Calculated properties

- MgTiPt2 in Pmmn, (001) surface: DFT-r2SCAN surface energy 1.4 J m⁻²
- MgZrRh2 in P63/mmc, (20-23) surface: DFT-r2SCAN surface energy 1.6 J m⁻²
- Ta11O2 in P1, (-113) surface: DFT-r2SCAN surface energy 2.4 J m⁻²
- (211) In5Rh3Te2 surface in I-43m: DFT-PBEsol surface energy 0.8 J m⁻²
- Ac2GaAlO6 in P4/mmm, (101) surface: DFT-r2SCAN surface energy 1.5 J m⁻²
- (113) Be2GeTe4 surface in P-42c: r²SCAN+rVV10 surface energy 0.5 J m⁻²
- (310) Lu2O7Pb2 surface in Fd-3m: DFT-r2SCAN surface energy 1.3 J m⁻²
- strontium tetrafluoroberyllate (SrBeF4) in I4_1/a, (103) facet: DFT-r2SCAN surface energy 0.7 J m⁻²
- (13-1) NiPtW surface in C2/c, spin polarisation off: DFT-r2SCAN surface energy 2.7 J m⁻²
- AgHgCdTe3 in P-1, (100) surface: r²SCAN+rVV10 surface energy 0.4 J m⁻²
- discandium carbide (Sc2C) in R-3m, (0001) facet: DFT-r2SCAN surface energy 1.1 J m⁻²
- (11-20) C4Cs6Pd3 surface in R-3: DFT-r2SCAN surface energy 0.2 J m⁻²
- (22-1) Li4O6TeZn surface in C2: DFT-r2SCAN surface energy 1.0 J m⁻²
- ReIrGa5Si in C2/m, (201) surface: DFT-r2SCAN surface energy 1.0 J m⁻²
- (100) O6Rh2W surface in P4_2/mnm: r²SCAN+U surface energy 1.6 J m⁻²
- (011) NiRuSi2Zr2 surface in Pmc2_1, spin polarisation off: DFT-r2SCAN surface energy 2.0 J m⁻²
- (102) Co2La2O8SrTh surface in P4/mmm: DFT-r2SCAN surface energy 1.0 J m⁻²
- (110) Ag5In5O48S12Sn2 surface in P2/m: DFT-r2SCAN (remark: perhaps lowered by a distortion) surface energy 1.1 J m⁻²
- tantalum monosulfide (TaS) in R-3m, (0001) facet: r²SCAN+rVV10 surface energy 0.2 J m⁻²
- (010) S2Sc5Se6 surface in P2_1: r²SCAN+rVV10 surface energy 0.5 J m⁻²
- (301) Al5Fe2Hf2Ir3Os5Ta2Zr surface in C2, spin polarisation off: DFT-r2SCAN (remark: may be polar) surface energy 2.9 J m⁻²
- (210) BaNaO6ScW surface in F-43m: DFT-r2SCAN surface energy 1.2 J m⁻²
- (011) Ge2IrNi surface in Pmc2_1, spin polarisation off: r²SCAN+rVV10 surface energy 1.9 J m⁻²
- (01-12) AuMnS2 surface in R-3m: DFT-r2SCAN surface energy 0.3 J m⁻²